We ran DD-PBE0 on HSE06 geometries on the (Y_Hf–Y_Zr) defect complex in HZO (Pc, monoclinic) (polar orthorhombic phase, Hf and Zr in alternate (001) planes, charge -1, spin 1/2, about C1 symmetry, nucleus: Zr with 7 O at 1.98 to 2.26 Å, 3.09 Å from the atom with the most spin) (remark: this charge is never the stable one; the isotropic part is numerically unsure by about 3 MHz; the isotropic part lacks core polarization) and found that its ⁹¹Zr Fermi contact term A_iso is 2.51 MHz. We ran HSE06 on the (Al_Zr–F_i) defect complex in monoclinic zirconia (P21/c, monoclinic) (charge -1, spin 1/2, about C1 symmetry, nucleus: Zr with 8 O at 2.05 to 2.36 Å, 2.23 Å from the atom with the most spin) (remark: this charge is never the stable one; the isotropic part is numerically unsure by about 3 MHz; the isotropic part lacks core polarization) and found that its ⁹¹Zr Fermi contact term A_iso is 13.5 MHz.